| compound | space group | case | theory | remark | result |
|---|---|---|---|---|---|
| Ag1 Pd9 Zn2 | P4/mmm | neutral Ag_Pd (site 2 of 4), relative to the pure elements, supercell of 48 atoms | SOGGA11 | doubtful: it includes the strain energy of another functional's geometry | ΔE_f 0.36 eV |
| Li1 S1 Sb1(010) surface | P21/m | thickness t = 19.6 Å | HISS+SOC | - | calculated band gap E_g 0.00 eV |
| C2 Hf5 N4 V1 | P3m1 | neutral N_C (next to 3 Hf and 3 V), 48 atoms per supercell | HSE06 | doubtful | total magnetization of the cell 1.667 Bohr magnetons; largest atomic spin magnetic moment 1.871 Bohr magnetons |
| Mo3VS3Te5 | P1 | neutral Te vacancy (site 4 of 5), 24-atom cell, from the pure elements | rVV10 | doubtful: it relaxed to a cell whose proportions differ from the given one's by over 8% | ΔE_f 1.67 eV |
| Au2 Co3 Ta2(0001) surface | R-3m | thickness t = 13.3 Å | LDA | doubtful | electron work function 5.40 eV |
| Hf2 Se2 Te4 Ti1 | - | nanosheet | r2SCAN | - | mean density of states in a window of roughly ±0.4 eV centred on E_F 0.230 states/eV per atom |
| Pd1 Si3 Ti3 V1 | Pm | neutral vanadium on the palladium site, 32 atoms per supercell | r2SCAN | - | mean density of states in a window of roughly ±0.4 eV centred on E_F 0.719 states/eV per atom |
| As2 In3 P1 | Pm | - | LDA | doubtful: it includes the strain energy of another functional's geometry | ΔE_f -0.20 eV/atom |
| ZrVCo | Imma | - | PET-OMat-S (machine-learned potential) | - | volume 15.1 A^3/atom |
| Ge3 S1 Sn3 Te5 | P1 | - | HSE06 | - | calculated width of the largest electronic gap close to E_F 0.380 eV; calculated E_gap (HOMO-LUMO) 0.380 eV |
| ordered Ba0.75Sr0.25 | - | (001)-oriented slab, ~14 Å thick ({110} of the parent cubic lattice), outermost Ba replaced by Hg | PBEsol | - | mean density of states in a window of roughly ±0.2 eV centred on E_F 1.303 states/eV per atom |
| α′-Ag3In | - | Pd_In, 1 of 8 replaced | r2SCAN+rVV10+SOC | - | mean density of states in a window of roughly ±0.4 eV centred on E_F 0.282 states/eV per atom |
| C3 Hf8 N2 | C2/m | neutral v_Hf (next to 3 C and 1 N), relative to the pure elements, supercell of 26 atoms | HSE06 | doubtful: it includes the strain energy of another functional's geometry | ΔE_f 5.19 eV |
| cubic titanium trialuminide(111) surface | - | thickness t = 4.6 Å | LDA (VWN) | - | mean density of states in a window of roughly ±0.2 eV centred on E_F 1.019 states/eV per atom |
| Co3 Fe1 Pd2 | P-3m1 | - | HSEsol | - | calculated band gap E_g 0.00 eV |
| ZnGa8Al2 | Cmmm | Sn substituting for Al, 1 in 6 | BEEF-vdW | doubtful: it includes the strain energy of another functional's geometry | energy of substitution 0.24 eV |
| Al1 Bi3 Cs3 Ga2 H3 | R3 | - | HISS+SOC | - | volume 29.9 A^3/atom |
| As1 Np1 Te1 | P4/nmm | Sb_Te, 25% Sb-doped | PBEsol | - | mean density of states in a window of roughly ±0.4 eV centred on E_F 2.253 states/eV per atom; spin polarisation of the electronic states near the Fermi level 86.24 %; total magnetization of the cell 13.68 Bohr magnetons; largest atomic spin magnetic moment 3.357 Bohr magnetons |
| Ac2 Mn1 O2 Se2 | P-1 | neutral Se_i, relative to the pure elements, supercell of 28 atoms | r2SCAN | - | ΔE_f 1.52 eV |
| Bi2 O1 Te2 | C2/m | - | SevenNet-l3i5+D3(BJ) (machine-learned potential) | - | modulus of rigidity (Hill average) 10.48 GPa; E_VRH 29.24 GPa; Poisson's ratio (Voigt–Reuss–Hill average) 0.395 |
| ordered W0.5Mo0.5Se2 | R3m | neutral Mo_Se (site 4 of 4), 24 atoms per supercell | LDA | - | total magnetization of the cell 2.001 Bohr magnetons; largest atomic spin magnetic moment 1.525 Bohr magnetons |
| I3 In1 Mn1 | C2/m | - | PBEsol | not the ground state | volume 37.8 A^3/atom |
| Cu1 H2 Ti2(100) surface | I4/mmm | thickness t = 9.3 Å | HSEsol | - | electron work function 3.84 eV |
| Fe1 Nb4 P1 | P4/mcc | neutral Nb_Fe, relative to the pure elements, supercell of 24 atoms | AM05 | doubtful: it includes the strain energy of another functional's geometry | ΔE_f 2.42 eV |